DFT results

compound  space group  case  theory  remark  formation energy [eV per atom]  experiment
WPI  P-6m2  -  DFT (LDA)  doubtful: it includes the strain energy of another functional's geometry  0.13  -
ThSbTe  P4/nmm  -  SevenNet-0 (machine-learned potential)  -  -1.07  -
niobium disilicide  Fm-3m  -  r²SCAN+rVV10  doubtful: it includes the strain energy of another functional's geometry  0.40  NbSi2 (hexagonal, P6222): formation enthalpy = -138.1 kJ/mol (298 K)
Gd2Pd2Ge  Fdd2  -  PBE+U  -  -0.81  -
AlGa3P4  R3m  -  DFT-PBEsol  -  -0.45  -
YTaB4  Pmmm  -  DFT-PBEsol  -  -0.75  -
copper antimony diselenide  R3m  -  DFT (LDA)  -  0.03  CuSbSe2 (Pnma): formation enthalpy = -98.5 kJ/mol (298 K, EMF)
LiScN2O7  C2  -  SevenNet-0 (machine-learned potential)  -  -1.02  -
Ca2HfSnO6  Amm2  -  WC  doubtful: it includes the strain energy of another functional's geometry  -2.78  -
HfSTe  -  sheet  revPBE  doubtful: it includes the strain energy of another functional's geometry  -1.03  -
ThSbSe  P4/nmm  -  SevenNet-0 (machine-learned potential)  -  -1.28  -
ScMn4Al8  I4/mmm  -  revPBE  -  -0.32  -
TaNbC2  Pmma  -  PET-OMat-S (machine-learned potential)  -  -0.42  -
IrPtCuAl3  P4mm  -  DFT-PBE  -  -0.69  -
HfWO5  Pmn21  -  DFT-PBE  -  -2.71  -
Ag2PbGeO4  Ama2  -  DFT-r2SCAN  -  -1.06  -
Pt6ZnSn  P4/mmm  -  DFT-PBE  -  -0.35  -
SrCa3Mn2O8  P4mm  -  PBE+U  -  -2.73  -
Ta2Ag  Cmmm  -  DFT-r2SCAN  -  0.33  -
Pt2Pd2GeSi3  Pm  -  DFT-r2SCAN  doubtful: it includes the strain energy of another functional's geometry  -0.57  -
Pb2Sn2S2TeSe  Pmm2  -  DFT-PBE  -  -0.41  -
magnesium monoxide  -  -  MS2  doubtful: it includes the strain energy of another functional's geometry  -2.77  formation enthalpy = -601.7 kJ/mol (NaCl type, 298 K)
CaZnPt3O8  R3m  -  MACE-MPA-0 (machine-learned potential)  -  -1.21  -
CsRbZrF6  P3m1  -  LAK  doubtful: it includes the strain energy of another functional's geometry  -3.77  -
Al3NPAs  Imm2  -  PBEsol+D3(BJ)  doubtful: it includes the strain energy of another functional's geometry  -0.59  -
Ru3PtPdSi5  P4mm  -  DFT-r2SCAN  -  -0.43  -
Cd2Mn2PAs  P4mm  -  DFT-PBE  -  -0.11  -
NaSr2AsCl2  P-6m2  -  DFT-r2SCAN  -  -1.85  -
Na4AgAlSn2  C2/m  -  PET-OMAD-S (machine-learned potential)  -  -0.13  -
Sn3SSe2  Immm  -  DFT (LDA)  doubtful: it includes the strain energy of another functional's geometry  -0.44  -
MoPdGe  P-62m  -  DFT-PBE  -  -0.12  -
RbAl3C5  Amm2  -  DFT-PBEsol  -  0.76  -